Formula, Symmetry, Theory, Result
α-Ta5Si3, I4/mcm, r2SCAN meta-GGA, "minimum over directions of the r2SCAN phonon-limited resistivity ρ at 300 K 56.64 μΩ-cm; resistivity anisotropy ρ_max/ρ_min (r2SCAN) 1.54; phonon contribution to the resistivity at 77 K (Ziman formula, r2SCAN meta-GGA) 11.71 μΩ-cm; phonon-limited temperature coefficient of resistivity α (r2SCAN, 300 K) 0.366 % per K; Drude relaxation time at 300 K (r2SCAN) 10.7 fs; ħω_p (r²SCAN) 2.49 eV"
Nb2BaO6, Pbam, HSE06 hybrid DFT, smallest HSE06 direct gap between the first and second conduction bands near the band edge (up to 5 eV) 0.05 eV